Compound, Space group, Functional, Result
Rh₃Si₂Sr, "Imma, No. 74", r2SCAN, total magnetic moment per atom 0.00 μB per atom
LiAl(CO3)2, C2/c, HSE06, theoretical direct band gap 7.34 eV; density 2.83 g/cc; energy relative to competing phases 14 meV atom⁻¹
F₄LuRb, "P3̄m1, No. 164", HSE06, theoretical direct band gap 8.88 eV; density 5.54 g/cc; energy relative to competing phases 38 meV atom⁻¹
CaIrReO6, P21, r2SCAN+rVV10, total magnetic moment per atom 0.00 μB per atom